Mn₂VS₃ (Cmcm); r²SCAN+rVV10; density 4.33 g/cm³; energy above competing phases 13 meV/atom; cohesive energy 4.68 eV/atom
InHfSbS₅ (P2₁/m); r²SCAN+rVV10; density 5.07 g/cm³; energy above competing phases 18 meV/atom; cohesive energy 4.45 eV/atom
hexagonal yttrium hydroxide; r²SCAN+rVV10; shear modulus 36 GPa; Young's modulus 95 GPa
GaCrMoTe₄ (P3m1); r²SCAN+rVV10; formation energy -0.32 eV per atom
Co7Pt2B (Cmcm); r2SCAN; density 11.85 g/cm³; cohesive energy 5.11 eV/atom; states at Fermi level 0.61 per eV per atom
RbAgMoS₄ (I4̄); r²SCAN+rVV10; density 3.80 g/cm³; cohesive energy 3.94 eV/atom
cuprite cuprous oxide; r²SCAN+rVV10; theoretical least direct gap 0.81 eV; vs measured: band gap = 2.17 eV (300 K, direct)
SrSn₂Sb₂As₂ (R3̄m), start: HSE06; G₀W₀@HSE06 with spin-orbit coupling; margin of the class by G0W0 0.26 eV; inversion energy by G0W0 (negative if inverted) -0.26 eV; lasting inversion energy by G0W0 -0.26 eV
TaNb₂Se₅ (P2₁/m); r²SCAN+rVV10 (remark: the magnetic order is undecided); largest atomic moment 1.06 μB; magnetisation 0.00 T; size of the spin polarisation at Fermi level 0.00 %; lead of parallel spins over the best other order -2 meV per magnetic atom
Tl₄SiO₄ (thallium orthosilicate) (I4₁/a); r2SCAN; formation energy -1.52 eV per atom
MnO (manganese(II) oxide) (P6̄m2); r²SCAN+U; theoretical least direct gap 1.15 eV
ZnTa2O5 (I41/amd); r2SCAN; density 8.39 g/cm³; energy above competing phases 333 meV/atom; cohesive energy 6.32 eV/atom; states at Fermi level 0.31 per eV per atom
Cd₃NiCr₈S₁₆ (Cmc2₁); r2SCAN; largest atomic moment 2.80 μB; magnetisation 0.49 T
AlSbO₄ (aluminum antimonate) (Cmmm); AFQMC on cohesion (against r²SCAN); correction by AFQMC to the cohesive energy 0.01 eV per atom
La₂Th₃ (I4/mmm); r²SCAN+rVV10; shear modulus 27.4 GPa; Young's modulus 67 GPa
CsRbKAuPb₃Sn (Pmn2₁); r²SCAN+rVV10; shear modulus 8 GPa; Young's modulus 22 GPa